Computed values

1. methylated amorphous SiO2 as a model for SiOCH, with 2.8 Si–CH3 nm⁻² and 1.4 OH nm⁻², inhibitor layer of benzoic acid (bound by PhCOOH + OH* → C7H5O2* + H2O), 1.45 nm² cell: HSE06-D3(BJ)//r2SCAN+rVV10 (remark: r2SCAN+rVV10 missed its lab check on layers' densities and losses; another form might fill its gaps; one patch of a glass that a learned potential made; the slab may have a lower form; this layer may not form) reaction energy per newly adsorbed molecule as the surface density rises from 0 to 0.7 molecules/nm² -0.14 eV, reaction energy per newly adsorbed molecule as the surface density rises from 0.7 to 1.4 molecules/nm² 0.91 eV
2. one V atom on free-standing monolayer 1H-MoSe2 with two Se vacancies, one in each face and as close as they can be: HSE06+rVV10 on r2SCAN+rVV10 geometries (remark: not checked against measurements; leaving the opening costs more) penetration barrier through the sheet from the landing site 1.84 eV
3. e + VOBr2 → O + VBr2+ + 2e (dissociative ionization, gas phase): B2GP-PLYP-D3(BJ)//ωB97X-D3(BJ) (remark: not checked against measurements) reaction threshold energy from thermochemistry at 0 K 15.03 eV
4. pristine Mo(110), ordered monolayer of the alcohol C18H38O (R-OH → RO* + ½ H2, R = octadecyl): optB88-vdW on rev-vdW-DF2 geometries (remark: not checked against measurements; a small difference, which magnifies errors) energy change per molecule added on taking the packing density from 3.58 to 4.09 per nm² (negative if energy is released) -3.5 eV, energy change per molecule added on taking the packing density from 4.09 to 4.77 per nm² (negative if energy is released) -3.6 eV
5. InGaZnO4 (amorphous), O atom (neighbours Ga at 1.86 Å (which has 4 O), Zn at 1.97 Å (4 O), In at 2.10 Å (4 O); 3.23 Å from the defect) at an O vacancy (charge +1; the missing O was bonded to 2 In and 1 Ga; nearest metals In at 2.1 Å, In at 2.2 Å, Ga at 3.0 Å, In at 3.2 Å and Ga at 3.5 Å): r2SCAN (remark: not checked against measurements; a learned potential made the glass; it may ionize in a larger cell; this form is never the stable one in HSE06) A_iso(¹⁷O) -41.3 MHz, ¹⁷O hyperfine principal value (smallest in magnitude) -31.6 MHz, ¹⁷O HFC tensor principal value of intermediate magnitude -31.8 MHz, ¹⁷O hyperfine coupling A_zz (largest-magnitude principal value) -60.4 MHz
6. the gas-phase dissociation ZnMe(OtBu)⁻ → ZnMe⁻ + OtBu: ωB97M-V//ωB97X-D3(BJ) (remark: not checked against measurements; the ion is at best metastable) dissociation energy at 0 K 2.81 eV
7. a-Ta2O5 slab with 4.7 surface OH per nm², reaction O-H* + Hf(NMe2)4 → O-Hf(NMe2)3* + HNMe2 (Hf(NMe2)4 = tetrakis(dimethylamido)hafnium) at a full inhibitor layer of butanethiol (bound by BuSH + OH* → C4H9S* + H2O; 3.1 per nm²), less one molecule per cell,, 1.27 nm² cell, gas at 10 Pa: transition-state theory on HSE06-D3(BJ)//r2SCAN+rVV10 (remark: not checked against measurements; an upper limit; one patch of a glass that a learned potential made; other bonds change too; the slab has a lower form; with estimated vibrations) log10 of the site-normalized net reaction rate in s⁻¹ at 150 °C, with competing channels neglected 4.1, log10 of the site-normalized net reaction rate in s⁻¹ at 250 °C, with competing channels neglected 4.1, log10 of the site-normalized net reaction rate in s⁻¹ at 350 °C, with competing channels neglected 4.0
8. tetragonal P42/nmc ZrO2 co-doped with Y on 12.5% of cation sites and F on 6.25% of anion sites, stress-free, one quasi-random Zr28Y4O60F4 cell: PBEsol (remark: not checked against measurements; the tetragonal cell is distorted, and is tetragonal only on average) mean electronic dielectric constant 5.26